one Si atom + pristine 1L-WS2 (1H phase, no substrate) was studied in transition-state theory on HSE06-D3(BJ) on r2SCAN+rVV10 geometries (remark: not checked against measurements; bonds of the sheet break open; the atom probably desorbs more easily than it passes; assumes that the spin changes freely; rough, by a factor of ten or more; no tunnelling), where its lg(k_cross/s⁻¹) for the barrier through the sheet (from the landing site, 25 °C) equals -38.2 and its lg(k_cross/s⁻¹) for the barrier through the sheet (from the landing site, 400 °C) equals -10.6. Within transition-state theory on RPBE-D3(0) on r2SCAN+rVV10 geometries, one He atom on free-standing monolayer 1H-WS2 with a vacancy of one W and three of its S neighbours (cut from the upper face) (remark: not checked against measurements; the defect has reconstructed, with an atom moved to another site; rough, by a factor of ten or more; no tunnelling) is found to have a per-pore rate of crossing the membrane barrier as log₁₀(r/s⁻¹), from the free gas at 25 °C and 1 bar of -26.4 and a per-pore rate of crossing the membrane barrier as log₁₀(r/s⁻¹), from the free gas at 400 °C and 1 bar of -7.9. Within transition-state theory on r2SCAN+rVV10, one S atom on a free-standing graphene sheet with a 21.8° pentagon–heptagon tilt boundary (remark: not checked against measurements; bonds of the sheet break open; a lower site may be missing; the atom probably desorbs more easily than it passes; rough, by a factor of ten or more; no tunnelling) is found to have a lg(k_cross/s⁻¹) for the barrier through the sheet (from the landing site, 25 °C) of -77.0, a log10 k₀ (s⁻¹) for barrier crossing through the sheet from the landing site at 25 °C of 11.9, a lg(k_cross/s⁻¹) for the barrier through the sheet (from the landing site, 400 °C) of -27.3 and a log10 k₀ (s⁻¹) for barrier crossing through the sheet from the landing site at 400 °C of 12.1. one Se atom on free-standing graphene with a trivacancy was studied in transition-state theory on RPBE-D3(0) on r2SCAN+rVV10 geometries (remark: not checked against measurements; bonds of the sheet break open; only between two bound sites, not for getting free; assumes that the spin changes freely; rough, by a factor of ten or more; no tunnelling), where its lg(k_cross/s⁻¹) for the barrier through the sheet (from the landing site, 25 °C) equals -12.3 and its lg(k_cross/s⁻¹) for the barrier through the sheet (from the landing site, 400 °C) equals 1.6.